Simulation summary

* PbZrSi2O8 [Pmma, No. 51]: r2SCAN+rVV10 formation energy -2.71 eV/atom
* Pm2SnI2 [R-3m]: optB86b-vdW (remark: 4f moments left out) net magnetic moment 0.00 μB/atom
* HfZr2 [C2/m], (10-1) surface: DFT (r2SCAN) surface energy 1.92 J/m2
* CaMg [Pm-3m]: DFT (r2SCAN) density 1.71 g/cm³, energy above competing phases 18 meV/atom, cohesive energy 1.98 eV/atom, states at Fermi level 0.78 per eV per atom
* PdPtZn2 (111) [P4/mmm, No. 123]: RPBE adsorption energy of C by RPBE 4.00 eV, adsorption energy of CH3 by RPBE 0.97 eV, adsorption energy of C less that of CH3 by RPBE 3.03 eV
* Cl|Ge5|NC at −2% strain with 25×10¹² holes per cm²: VASP (PBE, rigid bands) Stark shift of the gap -8 meV, gate voltage -2.97 V, capacitance-equivalent thickness 1.63 nm
* Mg2Zr3 [P-3m1, No. 164]: r2SCAN+rVV10 volume 23.1 Å³/atom
* 425 °C-annealed MoS2 with a WS2 content of 50% and niobium doping of 10^20.63 cm⁻³ (growth conditions: 900 °C, anion share 0.4, 10^−3.5 bar hydrogen): our DFT code (r2SCAN) (remark: hydrogen from H2 or its compound with the anion, whichever gives it the lower chemical potential; in holes, at the solubility limit) log10 of the doping limit per cm³ 20.46